Simulation summary

the reaction Si3H8* → SiH3SiHSiH3* + H* on Si-terminated tetragonal MoSi2(112) precovered with 16.9 Si per nm², 1.24 nm² cell / harmonic transition-state theory on RPBE//rev-vdW-DF2 (remark: the surface itself rearranges; the layer rearranges into a lower form than its reference; the layer has a lower arrangement that the search missed; counts from the reactant's rearranged layer; the reactant is unbound in this method, so this means little) / log10 k_fwd (s⁻¹) at 200 °C: 6.3 / log10 k_fwd (s⁻¹) at 300 °C: 7.2 / log10 k_fwd (s⁻¹) at 400 °C: 7.9
elementary step Rh(C2H4)2(acac)* → Rh(C2H4)2* + acac* over the Rh(211) slab, acac: acetylacetonate / harmonic transition-state theory on optB88-vdW//rev-vdW-DF2 (remark: the same calculation in rev-vdW-DF2 missed its lab check on barriers) / log10 k_fwd (s⁻¹) at 200 °C: 10.6 / log10 k_fwd (s⁻¹) at 300 °C: 11.3 / log10 k_fwd (s⁻¹) at 400 °C: 11.8 / log10 of the reaction probability per incident gas molecule at 300 °C: 0.0
reaction Al(CH3CH(CH2)CH3)3* → Al(CH3CH(CH2)CH3)2* + CH3CH(CH2)CH3* on Al/Ni-terminated NiAl(110) precovered with 3.0 (Cp) per nm², slab cell with a surface area of 1.64 nm² / harmonic transition-state theory on r2SCAN+rVV10//rev-vdW-DF2 (remark: the same calculation in rev-vdW-DF2 missed its lab check on clean surfaces' barriers; it may split as it lands; the barrier may be too high, as the path starts above the reactants' lowest state; the saddle has no imaginary mode on a rigid slab; may be too fast, as any rise to the separated fragments isn't counted) / log10 k_fwd (s⁻¹) at 200 °C: -9.0 / log10 k_fwd (s⁻¹) at 300 °C: -5.6 / log10 k_fwd (s⁻¹) at 400 °C: -3.2
reaction TiCpNCl2* → TiCpNCl* + Cl* on N/Ti-terminated TiN(100) / harmonic transition-state theory on optB88-vdW//rev-vdW-DF2 (remark: the same calculation in rev-vdW-DF2 missed its lab check on barriers) / log10 k_fwd (s⁻¹) at 200 °C: 6.2 / log10 k_fwd (s⁻¹) at 300 °C: 7.2 / log10 k_fwd (s⁻¹) at 400 °C: 7.9 / log10 kb (s⁻¹ per site, unit coverages) at 300 °C: 5.4
reaction Ru(dmbd)(CO)2* → Ru(dmbd)(CO)* + CO* on Ru/Si-terminated CsCl-type RuSi(110), dmbd: 2,3-dimethylbutadiene / harmonic transition-state theory on optB88-vdW//rev-vdW-DF2 (remark: the same calculation in rev-vdW-DF2 missed its lab check on barriers) / log10 k_fwd (s⁻¹) at 200 °C: 11.4 / log10 k_fwd (s⁻¹) at 300 °C: 11.6 / log10 k_fwd (s⁻¹) at 400 °C: 11.7 / log10 kb (s⁻¹ per site, unit coverages) at 300 °C: 6.8
decomposition of the NO adsorbate to N and O adatoms on mixed Co/Si-terminated CoSi(100) / harmonic transition-state theory on optB88-vdW//rev-vdW-DF2 (remark: the same calculation in rev-vdW-DF2 missed its lab check on barriers) / log10 k_fwd (s⁻¹) at 200 °C: 3.1 / log10 k_fwd (s⁻¹) at 300 °C: 4.6 / log10 k_fwd (s⁻¹) at 400 °C: 5.7 / log10 kb (s⁻¹ per site, unit coverages) at 300 °C: -7.8
reaction Ru(EtCp)(dmpd)* → Ru(cyclo[C(CHCH3)CHCHCHCH])(dmpd)* + H* on Ru(10-11), dmpd: 2,4-dimethylpentadienyl / harmonic transition-state theory on optB88-vdW//rev-vdW-DF2 (remark: the same calculation in rev-vdW-DF2 missed its lab check on barriers) / log10 k_fwd (s⁻¹) at 200 °C: 8.8 / log10 k_fwd (s⁻¹) at 300 °C: 9.5 / log10 k_fwd (s⁻¹) at 400 °C: 10.0 / log10 of the reaction probability per incident gas molecule at 300 °C: 0.0
surface reaction TaF5_ads + Si_ads → TaF4_ads + SiF_ads on Si-terminated TaSi2(10-12) / harmonic transition-state theory on rev-vdW-DF2 (remark: this method missed its lab check on barriers) / log10 of the forward rate constant in s⁻¹ at 200 °C, per site at unit coverages: 5.6 / log10 of the forward rate constant in s⁻¹ at 300 °C, per site at unit coverages: 6.8 / log10 of the forward rate constant in s⁻¹ at 400 °C, per site at unit coverages: 7.7 / log10 kb (s⁻¹ per site, unit coverages) at 300 °C: 2.1